Simulation summary

crystal, symmetry, theory, remark, net magnetic moment μ [μ_B/atom]
Ti6Mn7H2, C2/m, r2SCAN meta-GGA, -, 0.36
BaFe4Ge4, P4/mmm, r2SCAN meta-GGA, -, 0.00
OsAl2, P6_422, DFT (PBE), -, 0.00
Sm3Hg5, P-62m, r2SCAN meta-GGA, 4f moments left out, 0.00
PrThSbSe, R3m, r2SCAN+rVV10, 4f moments left out, 0.00
PbFe2Si2O8, P-3, r2SCAN+U, -, 0.00
Ca2Mn3Nb2O12, R3, r2SCAN meta-GGA, the magnetic order is undecided, 0.05
CaTa2O6 (calcium metatantalate), P2/c, r2SCAN meta-GGA, -, 0.00